Within RPBE//rev-vdW-DF2, cyclo[CH(O)CH₂CH₂CHCHCH₂CH₂CH]* → cod* + O* on Rh(100) (cod: 1,5-cyclooctadiene) (remark: not checked against measurements) is found to have a reaction energy (each species adsorbed separately) of -0.40 eV.